Simulation summary

| Formula | Space group | Method | Magnetic moment [μB per atom] |
|---|---|---|---|
| CsKCu4P2 | R3m | HSE06 | 0.00 |